Calculated properties

Crystal  Case  Method  Remark  Valence band maximum below the vacuum level [eV]
ZrSe2  sheet  r2SCAN meta-GGA  -  6.01
ordered In<sub>0.5</sub>Ga<sub>0.5</sub>Te  two-dimensional crystal  r2SCAN meta-GGA  doubtful  5.61
ordered Sn<sub>0.5</sub>Ge<sub>0.5</sub>Sb<sub>2</sub>Se<sub>4</sub>  two-dimensional crystal  r2SCAN+rVV10  doubtful  5.66
CdSn<sub>3</sub>O<sub>4</sub>  two-dimensional crystal, +2% uniaxial strain in its plane, at right angles to a shortest lattice vector, other dimensions held  HSE06@PBE  doubtful  5.12
SnCl<sub>2</sub>  two-dimensional crystal  DFT (PBE)  -  6.78
YCl<sub>3</sub>  two-dimensional crystal, +1.5% biaxial strain in its plane  DFT (PBEsol)  -  8.37
WSSe  two-dimensional crystal, +1.5% uniaxial strain along a shortest lattice vector  DFT (PBEsol)  doubtful  5.14
MnBi<sub>2</sub>Se<sub>2</sub>Te<sub>2</sub>  two-dimensional crystal  r2SCAN meta-GGA  -  5.54